Simulation summary

[LDA + Kubo-Greenwood on PBEsol geometries] ScSi (No. 63), randomly placed Si vacancies, defect concentration 12% on the Si sublattice, 6.2 per 100 sites overall, FM starting configuration, frozen lattice, orientationally averaged (remark: from only two cells; relaxed without spin): spin-resolved residual resistivity for spin aligned with the starting magnetization = 240 μΩ cm, spin-resolved residual resistivity for spin opposite to the starting magnetization = 240 μΩ cm
[LDA + Kubo-Greenwood on PBEsol geometries] Ni2Si (No. 62), randomly placed Ni atoms on Si sites, defect concentration 36% on the Si sublattice, 12.0 per 100 sites overall, FM starting configuration, frozen lattice, orientationally averaged (remark: a cell changed shape, which a film might not allow): spin-resolved residual resistivity for spin aligned with the starting magnetization = 120 μΩ cm, spin-resolved residual resistivity for spin opposite to the starting magnetization = 120 μΩ cm
[LDA + Kubo-Greenwood on PBEsol geometries] amorphous-phase Co35W65, melt-quenched, ferromagnetic initial moments, static lattice (remark: the same calculation in PBEsol missed its lab check on glasses; not fully relaxed; a learned potential made the glass): residual resistivity for spin along the initial magnetization, that channel alone = 240 μΩ cm, ρ0↓ with ↓ antiparallel to the starting moments = 240 μΩ cm
[r²SCAN + Kubo-Greenwood on PBEsol geometries] Mo (Im-3m), randomly placed Mn atoms on Mo sites, 12.0 per 100 lattice sites, begun with parallel moments, atoms at rest, averaged over directions (remark: functionals differ widely on it; from only two cells; some moments ended antiparallel, which may not be the lowest order; this functional tends to overestimate metals' moments): spin-resolved residual resistivity for spin aligned with the starting magnetization = 100 μΩ cm, spin-resolved residual resistivity for spin opposite to the starting magnetization = 34 μΩ cm
[r²SCAN + Kubo-Greenwood on PBEsol geometries] MoSi2 (I4/mmm), antisite disorder, long-range order parameter 0.76, where 1 is ordered and 0 random, begun with parallel moments, atoms at rest, averaged over directions (remark: not checked against measurements; the true value may be far higher, owing to localization; the host has few or slow carriers, so it may be off severalfold; run without spin, though such a defect may be magnetic; this functional tends to overestimate metals' moments; relaxed without spin): spin-resolved residual resistivity for spin aligned with the starting magnetization = 870 μΩ cm, spin-resolved residual resistivity for spin opposite to the starting magnetization = 870 μΩ cm
[r²SCAN + Kubo-Greenwood on PBEsol geometries] amorphous Ni48Al12N40, melt-quenched, begun with parallel moments, atoms at rest (remark: the same calculation in PBEsol missed its lab check on glasses; the true value may be far higher, owing to localization; some light atoms bonded to each other; partly a metal with trapped N2 molecules; its elements have begun to separate, so it may depend on the cell's size; not fully relaxed; this functional tends to overestimate metals' moments; a learned potential made the glass): residual resistivity for spin along the initial magnetization, that channel alone = 760 μΩ cm, ρ0↓ with ↓ antiparallel to the starting moments = 680 μΩ cm
[PBEsol + Kubo-Greenwood] TiSi (Pnma), antisite disorder, long-range order parameter 0.75, where 1 is ordered and 0 random, begun with parallel moments, atoms at rest, averaged over directions (remark: not checked against measurements; may be somewhat high, as the method gives the perfect crystal a resistivity too; the host has few or slow carriers, so it may be off severalfold; the lattice partly rebuilt itself on relaxing; a cell changed shape, which a film might not allow; relaxed without spin): spin-resolved residual resistivity for spin aligned with the starting magnetization = 370 μΩ cm, spin-resolved residual resistivity for spin opposite to the starting magnetization = 370 μΩ cm